detailed balance with unit sticking on RPBE//rev-vdW-DF2 predicts that vtms adsorbed on Al/Cu-terminated η2-CuAl(001) (axes b < c < a) (vtms: vinyltrimethylsilane, SiC5H12) (remark: the same calculation in rev-vdW-DF2 missed its lab check on binding energies) has a log10(k_des/s⁻¹) at 200 °C of 11.4, a log10(k_des/s⁻¹) at 300 °C of 12.5 and a log10(k_des/s⁻¹) at 400 °C of 13.3.

detailed balance with unit sticking on optB88-vdW//rev-vdW-DF2 predicts that O3 adsorbed on Rh(100) (remark: the same calculation in rev-vdW-DF2 missed its lab check on binding energies; a stray imaginary mode, so a lower structure may lie near; some starts fell apart, so it may be short-lived) has a log10(k_des/s⁻¹) at 200 °C of -17.6, a log10(k_des/s⁻¹) at 300 °C of -11.8 and a log10(k_des/s⁻¹) at 400 °C of -7.7.

detailed balance with unit sticking on optB88-vdW//rev-vdW-DF2 predicts that Al/Ru-terminated RuAl(110) with adsorbed RuO3 (remark: the same calculation in rev-vdW-DF2 missed its lab check on binding energies; some starts fell apart, so it may be short-lived) has a log10(k_des/s⁻¹) at 200 °C of -39.3, a log10(k_des/s⁻¹) at 300 °C of -29.4 and a log10(k_des/s⁻¹) at 400 °C of -22.4.

detailed balance with unit sticking on optB88-vdW//rev-vdW-DF2 predicts that Si-terminated HfSi(210) (lattice constants b < c < a) with adsorbed SiF3I (remark: the same calculation in rev-vdW-DF2 missed its lab check on binding energies) has a log10(k_des/s⁻¹) at 200 °C of 8.6, a log10(k_des/s⁻¹) at 300 °C of 9.8 and a log10(k_des/s⁻¹) at 400 °C of 10.6.

detailed balance with unit sticking on r2SCAN+rVV10//rev-vdW-DF2 gives SiF3CH3 adsorbed on Si-terminated ZrSi2(021) (axes c < a < b) (remark: the same calculation in rev-vdW-DF2 missed its lab check on binding energies) a log10(k_des/s⁻¹) at 200 °C of 12.6, a log10(k_des/s⁻¹) at 300 °C of 13.0 and a log10(k_des/s⁻¹) at 400 °C of 13.2.

detailed balance with unit sticking on rev-vdW-DF2 predicts that CH2CHCCH on (131)-oriented C54 TiSi2 with a mixed Si/Ti terminating layer (crystal axes chosen so that a < b < c) (remark: this method missed its lab check on binding energies) has a log10(k_des/s⁻¹) at 200 °C of -18.4, a log10(k_des/s⁻¹) at 300 °C of -11.8 and a log10(k_des/s⁻¹) at 400 °C of -7.3.

detailed balance with unit sticking on optB88-vdW//rev-vdW-DF2 predicts that NH3 adsorbed on the Ir (100) facet (remark: the same calculation in rev-vdW-DF2 missed its lab check on binding energies) has a log10(k_des/s⁻¹) at 200 °C of 1.9, a log10(k_des/s⁻¹) at 300 °C of 4.1 and a log10(k_des/s⁻¹) at 400 °C of 5.7.

detailed balance with unit sticking on r2SCAN+rVV10//rev-vdW-DF2 gives CH3N(CH3)CHCH2 adsorbed on the (100) facet of NiAl with Al as the terminating layer (remark: the same calculation in rev-vdW-DF2 missed its lab check on binding energies) a log10(k_des/s⁻¹) at 200 °C of -8.4, a log10(k_des/s⁻¹) at 300 °C of -3.6 and a log10(k_des/s⁻¹) at 400 °C of -0.2.

detailed balance with unit sticking on rev-vdW-DF2 predicts that CH3CH(CH3)NCHCH3 adsorbate on Al/Cu-terminated θ-phase CuAl2(101) (remark: this method missed its lab check on binding energies) has a log10(k_des/s⁻¹) at 200 °C of 5.5, a log10(k_des/s⁻¹) at 300 °C of 7.8 and a log10(k_des/s⁻¹) at 400 °C of 9.3.

detailed balance with unit sticking on r2SCAN+rVV10//rev-vdW-DF2 gives Si/Ti-terminated Ti5Si3(0001) with adsorbed SiI3CH3 (remark: the same calculation in rev-vdW-DF2 missed its lab check on binding energies; run without spin, with rev-vdW-DF2's change with spin added; the program warned about an electronic state; some starts fell apart, so it may be short-lived) a log10(k_des/s⁻¹) at 200 °C of -1.1, a log10(k_des/s⁻¹) at 300 °C of 2.1 and a log10(k_des/s⁻¹) at 400 °C of 4.3.

detailed balance with unit sticking on rev-vdW-DF2 gives cyclo[CH2CH2CH2CH2CH2] adsorbed on Al-terminated Ni2Al3(10-11) (remark: this method missed its lab check on binding energies) a log10(k_des/s⁻¹) at 200 °C of 11.4, a log10(k_des/s⁻¹) at 300 °C of 12.0 and a log10(k_des/s⁻¹) at 400 °C of 12.4.

detailed balance with unit sticking on RPBE//rev-vdW-DF2 predicts that NiCl2 on the Ni/Si-terminated NiSi(010) surface (b < a < c setting) (remark: the same calculation in rev-vdW-DF2 missed its lab check on binding energies; some starts fell apart, so it may be short-lived) has a log10(k_des/s⁻¹) at 200 °C of -10.7, a log10(k_des/s⁻¹) at 300 °C of -5.9 and a log10(k_des/s⁻¹) at 400 °C of -2.5.

detailed balance with unit sticking on r2SCAN+rVV10//rev-vdW-DF2 gives CH3CHCH2 adsorbed on Pt(111) (remark: the same calculation in rev-vdW-DF2 missed its lab check on binding energies) a log10(k_des/s⁻¹) at 200 °C of -0.8, a log10(k_des/s⁻¹) at 300 °C of 2.4 and a log10(k_des/s⁻¹) at 400 °C of 4.6.

detailed balance with unit sticking on rev-vdW-DF2 predicts that MoH2Cp2 adsorbed on Mo(111) (remark: this method missed its lab check on binding energies; an adsorbate's ring lies on the surface, and has nearly left its metal; some starts fell apart, so it may be short-lived) has a log10(k_des/s⁻¹) at 200 °C of -39.3, a log10(k_des/s⁻¹) at 300 °C of -29.3 and a log10(k_des/s⁻¹) at 400 °C of -22.4.

detailed balance with unit sticking on optB88-vdW//rev-vdW-DF2 gives NH3 on the Sc/Si-terminated ScSi(010) surface (c < a < b setting) (remark: the same calculation in rev-vdW-DF2 missed its lab check on binding energies) a log10(k_des/s⁻¹) at 200 °C of 4.3, a log10(k_des/s⁻¹) at 300 °C of 6.0 and a log10(k_des/s⁻¹) at 400 °C of 7.2.

detailed balance with unit sticking on rev-vdW-DF2 predicts that Al(C2H5)F2* on Al-terminated D0₂₃ (tI16) ZrAl3(110) (remark: this method missed its lab check on binding energies) has a log10(k_des/s⁻¹) at 200 °C of -3.5, a log10(k_des/s⁻¹) at 300 °C of 0.2 and a log10(k_des/s⁻¹) at 400 °C of 2.8.